Computed values

free-standing (001) slab of polar orthorhombic (Pca21) ZrO2 with 6 cation layers, 1×2 slab, polar c axis, OH⁻ and H⁺ adsorbed on the positive and negative faces respectively, 2 of each per 53 Å² cell by PBEsol on r²SCAN+rVV10 geometries (remark: not checked against measurements; sensitive to the arrangement of H) → E_vac at the face with positive polarisation charge referenced to E_vac at the face with negative polarisation charge 0.88 eV
free-standing (111) slab of polar orthorhombic (Pca21) HfO2 with 5 cation layers, c-axis polarization, substitution of 2 F for one O on both sides of the slab (2 per side, cell area 45 Å²) by r²SCAN on r²SCAN+rVV10 geometries (remark: not checked against measurements; it may have no barrier to the lower form; only metastable) → E_vac at the face with positive polarisation charge referenced to E_vac at the face with negative polarisation charge -1.66 eV
free-standing (001) slab of polar orthorhombic (Pca21) Hf0.5Zr0.5O2 with 6 cation layers, polar direction c, Hf/Zr/Hf/Zr plane sequence, per 26 Å² cell the positive face gains 1 Cl⁻ and the negative face an equal number of H⁺ by r²SCAN on r²SCAN+rVV10 geometries (remark: not checked against measurements; sensitive to the arrangement of H) → E_vac at the face with positive polarisation charge referenced to E_vac at the face with negative polarisation charge 0.42 eV